Simulation summary

Q: What does r2SCAN meta-GGA give for the Ta-Ni-Pd compound TaNi2Pd [P4/nmm]?
A: The ΔH_f is -0.4 eV atom⁻¹.

Task: estimate the r2SCAN+rVV10 result for tungsten oxide (WO3) [Pnma].
Answer: ΔH_f -2.3 eV atom⁻¹
In experiments on WO3 (monoclinic, P21/c), the formation enthalpy is -842.7 kJ/mol (298 K).

Task: estimate the r2SCAN meta-GGA result for iron ruthenium platinum germanide (FeRuPtGe) [Pmn2_1].
Answer: ΔH_f -0.1 eV atom⁻¹

Task: estimate the r2SCAN meta-GGA result for the Er-Os-Ag compound Er5Os3Ag2 [P4/mmm].
Answer: ΔH_f -0.4 eV atom⁻¹

Q: What does r2SCAN meta-GGA give for the Zr-Fe-Sn compound ZrFeSn [F-43m]?
A: The ΔH_f is -0.2 eV atom⁻¹.

Q: What does r2SCAN meta-GGA give for scandium hafnium silicide (Sc3Hf2Si3) [P6_3/mcm]?
A: The ΔH_f is -0.8 eV atom⁻¹.

Q: What does r2SCAN meta-GGA give for manganese aluminum boride (Mn4AlB5) [Pmmm]?
A: The ΔH_f is -0.3 eV atom⁻¹.

Task: estimate the r2SCAN+rVV10 result for Na3SbO [P-1].
Answer: ΔH_f -1.1 eV atom⁻¹

Q: What does r2SCAN meta-GGA give for strontium zirconium nitride (Sr2Zr5N8) [C2/m]?
A: The ΔH_f is -1.7 eV atom⁻¹.

Q: What does r2SCAN meta-GGA give for hafnium nitride (Hf26N35) [C2/m]?
A: The ΔH_f is -1.8 eV atom⁻¹.

Q: What does r2SCAN meta-GGA give for ScAl [Pm-3m]?
A: The ΔH_f is -0.4 eV atom⁻¹.

Q: What does HSE06 hybrid DFT give for Mn3HfSe8O24 [P-1]?
A: The ΔH_f is -1.2 eV atom⁻¹.

Task: estimate the DFT (PBEsol) result for bismuth zirconium oxide (Bi2Zr5O13) [P2_1/c].
Answer: ΔH_f -2.9 eV atom⁻¹

Task: estimate the r2SCAN meta-GGA result for GeSi35C36 [P3m1].
Answer: ΔH_f -0.3 eV atom⁻¹

Task: estimate the r2SCAN+U result for MnInPO4 [Pna21].
Answer: ΔH_f -2.1 eV atom⁻¹

Task: estimate the r2SCAN meta-GGA result for ruthenium niobium oxide (Ru7Nb9O32) [Fmm2].
Answer: ΔH_f -2.2 eV atom⁻¹

Q: What does r2SCAN meta-GGA give for La6Ti5TcSb5AsO36 [C2]?
A: The ΔH_f is -2.7 eV atom⁻¹.

Q: What does HSE06+D3 give for Ag2SrGeS4 [I222]?
A: The ΔH_f is -0.9 eV atom⁻¹.

Q: What does r2SCAN meta-GGA give for thallium zirconium nitride (Tl2Zr6N5) [P-3m1]?
A: The ΔH_f is -1.4 eV atom⁻¹.

Q: What does r2SCAN+U+rVV10 give for Fe9Si12B3O40NH8 [Cm]?
A: The ΔH_f is -2.3 eV atom⁻¹.

Task: estimate the r2SCAN meta-GGA result for the Y-Rh-Pt compound Y8Rh3Pt21 [Fm-3m].
Answer: ΔH_f -1.0 eV atom⁻¹

Q: What does r2SCAN meta-GGA give for CaGe2O5 [Pbca]?
A: The ΔH_f is -2.2 eV atom⁻¹.

Task: estimate the r2SCAN+rVV10 result for beryllium gallium selenide (BeGa2Se4) [I-4].
Answer: ΔH_f -0.8 eV atom⁻¹

Q: What does r2SCAN meta-GGA give for Pt4Cu3Hg2 [Cmmm]?
A: The ΔH_f is -0.1 eV atom⁻¹.